Simulation summary

[one-shot HSE06 on r2SCAN+rVV10 orbitals and geometries] a free-standing (-111) film of 3 cation layers cut from monoclinic (P21/c) ZrO2, with 4 × (O replaced by 2 F) on each face per 44 Å² cell (remark: not checked against measurements; the k-mesh can miss a band edge): EA (bulk band edge, mean of both faces) = 5.10 eV
[r2SCAN+rVV10] freestanding HfO2 membrane with (111) faces and 2 cation layers, derived from the monoclinic P21/c polymorph, clean slab (remark: not checked against measurements; the k-mesh can miss a band edge): EA (bulk band edge, mean of both faces) = 2.79 eV
[one-shot HSE06 on r2SCAN+rVV10 orbitals and geometries] a free-standing (110) film of 4 cation layers cut from rutile (P42/mnm) SnO2, 2×1 cell, with 2 × (O replaced by NH) on each face per 43 Å² cell (remark: not checked against measurements; sensitive to the arrangement of H; a one-shot gap may be too wide; the k-mesh can miss a band edge): EA (bulk band edge, mean of both faces) = 4.66 eV
[one-shot HSE06 on r2SCAN+rVV10 orbitals and geometries] free-standing (01-11) film of 6 cation layers cut from hexagonal (P-3m1) La2O3, indexed on a 3.9 × 3.9 × 6.1 Å cell, 2×1 cell, with 3 × (O replaced by NH) on each face per 55 Å² cell (remark: not checked against measurements; sensitive to the arrangement of H; the k-mesh can miss a band edge): EA (bulk band edge, mean of both faces) = 0.41 eV
[r2SCAN+rVV10] freestanding Hf0.5Zr0.5O2 membrane with (110) faces and 8 cation layers, derived from the monoclinic P21/c polymorph, 38 Å² in-plane cell with alternate Hf and Zr layers, 1 O replaced by 1 × 2 F at each of the two surfaces (remark: not checked against measurements; the k-mesh can miss a band edge): bulk-referenced EA on the higher-vacuum-level side of the slab = 4.09 eV, E_vac − E_CBM(bulk) at the face with the lower vacuum level = 4.04 eV
[r2SCAN+rVV10] free-standing α-PbO2-type (Pbcn) TiO2(001) slab with 10 cation layers, indexed with a = 4.5 Å, b = 5.5 Å, c = 4.9 Å, no adsorbates (remark: not checked against measurements; the k-mesh can miss a band edge): EA (bulk band edge, mean of both faces) = 4.40 eV